First-principles data

Ca$_3$Ag$_3$AsP$_2$ (space group P$\bar{6}$, #174)
functional: HSE06
remark: doubtful: it includes the strain energy of another functional's geometry
energy of mixing from CaAgAs and CaAgP in the P-62m structure: 4.952 meV/atom